Simulation summary

Within r²SCAN, neutral Sb on the In site (site 1 of 3) in In₃Al₃P₅Sb (Cm) (36-atom simulation cell) is found to have a mean outward shift of the defect site's first shell of neighbours of 0.131 Å and a largest shift of a host atom of 0.319 Å.
A neutral vacant Cu site in Mg₂IrCuO₆ (R3) (40-atom simulation cell) was studied in r²SCAN, where its mean outward shift of the defect site's first shell of neighbours equals 0.109 Å and its largest shift of a host atom equals 0.133 Å.
Within r²SCAN, a neutral vacant Ti site in Ti₆Sn₂O (P3̄m1) (27-atom simulation cell) is found to have a mean outward shift of the defect site's first shell of neighbours of 0.104 Å and a largest shift of a host atom of 0.104 Å.
A neutral Mo vacancy (site 5 of 7) in W2Mo13 (P-1) (30-atom cell) was studied in r²SCAN, where its mean outward shift of the defect site's first shell of neighbours equals -0.011 Å and its largest shift of a host atom equals 0.038 Å.
Neutral Y on the Ir site in Y₂IrIn (P4/mmm) (32-atom simulation cell) was studied in r²SCAN, where its mean outward shift of the defect site's first shell of neighbours equals 0.218 Å and its largest shift of a host atom equals 0.246 Å.
A neutral Mg vacancy (5-fold site) in CaMg4Rh (Pmma) (24-atom cell) was studied in r²SCAN (remark: doubtful: the result may have an error that comes from the set-up or the analysis), where its mean outward shift of the defect site's first shell of neighbours equals 0.093 Å.
A neutral As vacancy in Cs2Cd2AsBi (P4mm) (24-atom cell) was studied in r²SCAN, where its mean outward shift of the defect site's first shell of neighbours equals -0.150 Å and its largest shift of a host atom equals 0.151 Å.
Within r²SCAN, a neutral vacant O site (next to 2 Fe) in LiSr₄Fe₃O₁₂ (Im3̄m) (40-atom simulation cell) is found to have a mean outward shift of the defect site's first shell of neighbours of 0.097 Å and a largest shift of a host atom of 0.230 Å.